First-principles data

r²SCAN run on BaCuAlSi2 (I-4m2, #119), substitutional arsenic impurity at the silicon site, 1/10 substitution finished: near-Fermi-level density of states (DOS, window half-width ≈ 0.4 eV) = 0.297 states/eV per atom
BEEF-vdW run on Pd2Au (I4/mmm, #139), substitutional cadmium impurity at the gold site, 1/9 substitution (remark: doubtful: it includes the strain energy of another functional's geometry) finished: substitution energy = -0.91 eV